Computed values

intermetallic WIrCoCu [No. 216], at 6 GPa | PBEsol+DMFT | largest lasting moment of a d shell in the paramagnet 0.631 μB | largest instantaneous moment of a d shell 1.526 μB | mass enhancement of the quasiparticles 1.718
intermetallic CoPt2Cu2 [No. 164], on the lattice of CoNi2Cu2 | PBEsol+DMFT | largest lasting moment of a d shell in the paramagnet 0.890 μB | largest instantaneous moment of a d shell 1.628 μB | mass enhancement of the quasiparticles 1.880
intermetallic Fe7SnAl4 [No. 164] | PBEsol+DMFT | largest lasting moment of a d shell in the paramagnet 1.691 μB | largest instantaneous moment of a d shell 2.281 μB
NbAu2 [P6/mmm] | PBEsol+DMFT | largest lasting moment of a d shell in the paramagnet 0.058 μB | largest instantaneous moment of a d shell 1.769 μB | mass enhancement of the quasiparticles 1.112
ruthenium arsenide (Ru3As) [No. 223] | PBEsol+DMFT | largest lasting moment of a d shell in the paramagnet 0.282 μB | largest instantaneous moment of a d shell 1.600 μB | mass enhancement of the quasiparticles 1.298
vanadium bismuth oxide (VBiO3) [No. 221] | PBEsol+DMFT (remark: not the ground state) | largest lasting moment of a d shell in the paramagnet 1.757 μB | largest instantaneous moment of a d shell 2.089 μB | mass enhancement of the quasiparticles 6.228
hexagonal FeGe [P6/mmm], -3% uniaxial strain along [0001] | PBEsol+DMFT | largest lasting moment of a d shell in the paramagnet 1.093 μB | largest instantaneous moment of a d shell 1.964 μB | mass enhancement of the quasiparticles 2.704
intermetallic NbNi2Al5 [No. 139] | PBEsol+DMFT | largest lasting moment of a d shell in the paramagnet 0.073 μB | largest instantaneous moment of a d shell 1.693 μB | mass enhancement of the quasiparticles 1.085
intermetallic CoPt4Ni3 [No. 139], at 4.5 GPa | PBEsol+DMFT | largest lasting moment of a d shell in the paramagnet 1.293 μB | largest instantaneous moment of a d shell 1.804 μB | mass enhancement of the quasiparticles 1.943
intermetallic Co3Pt3Cu [No. 8] | PBEsol+DMFT | largest lasting moment of a d shell in the paramagnet 1.366 μB | largest instantaneous moment of a d shell 1.801 μB | mass enhancement of the quasiparticles 3.019
Ba2Ag2Pd2Sb3 [I-4m2] | PBEsol+DMFT | largest lasting moment of a d shell in the paramagnet 0.006 μB | largest instantaneous moment of a d shell 0.598 μB | mass enhancement of the quasiparticles 1.005
intermetallic Mn5Ga [No. 65], +0.5% biaxial strain in the (001) plane | PBEsol+DMFT | largest lasting moment of a d shell in the paramagnet 2.802 μB | largest instantaneous moment of a d shell 3.142 μB
intermetallic FeMnCo2Pd8 [No. 162] | PBEsol+DMFT | largest lasting moment of a d shell in the paramagnet 4.094 μB | largest instantaneous moment of a d shell 4.172 μB
TaCo4Cu [F-43m] | PBEsol+DMFT | largest lasting moment of a d shell in the paramagnet 0.364 μB | largest instantaneous moment of a d shell 1.468 μB | mass enhancement of the quasiparticles 1.613
intermetallic CrRuFe2 [No. 123], +2.4% uniaxial strain along [110], other dimensions held | PBEsol+DMFT | largest lasting moment of a d shell in the paramagnet 0.764 μB | largest instantaneous moment of a d shell 2.097 μB | mass enhancement of the quasiparticles 1.845
intermetallic MoPd4Ag [No. 47] | PBEsol+DMFT | largest lasting moment of a d shell in the paramagnet 0.230 μB | largest instantaneous moment of a d shell 1.853 μB | mass enhancement of the quasiparticles 1.139
Pd2Ge3 [P63/mmc] | PBEsol+DMFT | largest lasting moment of a d shell in the paramagnet 0.000 μB | largest instantaneous moment of a d shell 0.781 μB | mass enhancement of the quasiparticles 1.012
HfTi2Cr2N5 [R3m], R3m order with 20% unlike pairs | PBEsol+DMFT | largest lasting moment of a d shell in the paramagnet 2.381 μB | largest instantaneous moment of a d shell 2.740 μB
Al2HfVN4 [R3m], on the lattice of Cr2HfVN4 | PBEsol+DMFT | largest lasting moment of a d shell in the paramagnet 0.551 μB | largest instantaneous moment of a d shell 1.838 μB | mass enhancement of the quasiparticles 1.636
lanthanum chromium silicide (LaCr2Si2) [No. 139], +0.8% uniaxial strain along [110] | PBEsol+DMFT | largest lasting moment of a d shell in the paramagnet 2.475 μB | largest instantaneous moment of a d shell 3.055 μB
HgNiC4N4S4 [No. 82] | PBEsol+DMFT | largest lasting moment of a d shell in the paramagnet 1.817 μB | largest instantaneous moment of a d shell 1.891 μB
intermetallic Fe2PtPd3Ni2 [No. 47] | PBEsol+DMFT | largest lasting moment of a d shell in the paramagnet 2.877 μB | largest instantaneous moment of a d shell 3.010 μB
cobalt germanide (Co2Ge) [No. 62], +1.6% uniaxial strain along [010] | PBEsol+DMFT | largest lasting moment of a d shell in the paramagnet 0.363 μB | largest instantaneous moment of a d shell 1.441 μB | mass enhancement of the quasiparticles 1.671
Ti2Cr2N3 [I4/mmm], +4.5% shear strain between [110] and [001] | PBEsol+DMFT | largest lasting moment of a d shell in the paramagnet 1.203 μB | largest instantaneous moment of a d shell 2.280 μB | mass enhancement of the quasiparticles 2.330
Sr2Rh2GeSi [P4mm] | PBEsol+DMFT | largest lasting moment of a d shell in the paramagnet 0.027 μB | largest instantaneous moment of a d shell 1.146 μB | mass enhancement of the quasiparticles 1.024
intermetallic CoNiCu [No. 156], at 8 GPa | PBEsol+DMFT | largest lasting moment of a d shell in the paramagnet 0.843 μB | largest instantaneous moment of a d shell 1.601 μB | mass enhancement of the quasiparticles 2.181
Co2SiGe [No. 4] | PBEsol+DMFT | largest lasting moment of a d shell in the paramagnet 0.100 μB | largest instantaneous moment of a d shell 1.337 μB | mass enhancement of the quasiparticles 1.319
L10 NiPt | PBEsol+DMFT | largest lasting moment of a d shell in the paramagnet 0.324 μB | largest instantaneous moment of a d shell 1.065 μB | mass enhancement of the quasiparticles 1.637
TiSeS4 [No. 10] | PBEsol+DMFT | largest lasting moment of a d shell in the paramagnet 0.053 μB | largest instantaneous moment of a d shell 1.450 μB
C14H20MnN2S10 [No. 2] | PBEsol+DMFT | largest lasting moment of a d shell in the paramagnet 4.814 μB | largest instantaneous moment of a d shell 4.833 μB
technetium fluoride (TcF6) [No. 148], at 2 GPa | PBEsol+DMFT | largest lasting moment of a d shell in the paramagnet 0.864 μB | largest instantaneous moment of a d shell 1.651 μB
intermetallic NbSn [No. 221] | PBEsol+DMFT | largest lasting moment of a d shell in the paramagnet 0.159 μB | largest instantaneous moment of a d shell 1.787 μB | mass enhancement of the quasiparticles 1.131